First-principles data

formula & symmetry & system & theory & remark & Arrhenius activation energy of the c-axis mass-transport diffusion coefficient of La (not the tracer coefficient) at 300 °C [eV] & log₁₀ of the c-axis La diffusivity for net mass transport (not the tracer diffusivity) in cm²/s at 100 °C & log₁₀ of the c-axis La diffusivity for net mass transport (not the tracer diffusivity) in cm²/s at 300 °C & log₁₀ of the c-axis La diffusivity for net mass transport (not the tracer diffusivity) in cm²/s at 400 °C & pre-exponential factor of the net-transport (non-tracer) diffusion coefficient of La along the c axis [cm²/s] & activation volume for net-transport (non-tracer) diffusion of La along the c axis [atomic volumes] \\
\hline
LaSi2 & I41/amd & 0.2 at.% excess Si & r2SCAN + transition-state theory with r2SCAN vibrations & this method missed its lab check on diffusion in compounds; leaves out a mechanism that could be faster; a lower path may exist & 2.97 & -41.7 & -27.6 & -23.8 & 0.03 & 1.51 \\